When MnPd3Cu4 [Pmm2] is calculated with DFT-r2SCAN, the K0 is 159 GPa.

When ε1-Cu3Ge is calculated with DFT-PBEsol, the K0 is 149 GPa.

When TaBO4 [I41/amd] is calculated with r2SCAN+rVV10, the K0 is 306 GPa.

We ran DFT-r2SCAN on NaAg3O2 [Ibam] and found that its K0 is 69 GPa.

We ran r2SCAN+U on K2MoF5 [P212121] and found that its K0 is 32 GPa.

We ran DFT-r2SCAN on stannite Cu2CdGeTe4 and found that its K0 is 51 GPa.

We ran r2SCAN+U on Ca2TaMoO6 [P21/c] and found that its K0 is 174 GPa.

We ran DFT-r2SCAN on Sc3GeN2 [P63/mmc] and found that its K0 is 150 GPa.

When PrIrP [I41md] is calculated with DFT-r2SCAN, the K0 is 145 GPa.

When orthorhombic La2CoO4 is calculated with r2SCAN+U, the K0 is 135 GPa.

When AgSb2 [C2/c] is calculated with DFT-r2SCAN, the K0 is 46 GPa.

When Ho5In2Te2 [Cmce] is calculated with DFT-r2SCAN, the K0 is 64 GPa.

When Ga4TiO8 [C2/m] is calculated with DFT-r2SCAN, the K0 is 172 GPa.

We ran DFT-r2SCAN on Ca2Te3O8 [C2/c] and found that its K0 is 28 GPa.

We ran DFT-r2SCAN on HfMnFe4 [F-43m] and found that its K0 is 136 GPa.

When Zn2GeTe4 [I-42m] is calculated with r2SCAN+rVV10, the K0 is 35 GPa.

When Li2BaSiS4 [I-42m] is calculated with DFT-r2SCAN, the K0 is 44 GPa.

When Zr2NiAs2 [P63/mmc] is calculated with DFT-r2SCAN, the K0 is 147 GPa.

When TiTa4W3 [R3m] is calculated with DFT-r2SCAN, the K0 is 227 GPa.

When La3CoZn [C2/m] is calculated with DFT-r2SCAN, the K0 is 39 GPa.

We ran DFT-r2SCAN on LuAuGe [P63mc] and found that its K0 is 107 GPa.

We ran DFT-r2SCAN on Na2GeTeO6 [R3] and found that its K0 is 94 GPa.

When Cu8AlSi2 [P-3m1] is calculated with DFT-r2SCAN, the K0 is 149 GPa.

When SrBeSbH [P4/nmm] is calculated with r2SCAN+rVV10, the K0 is 48 GPa.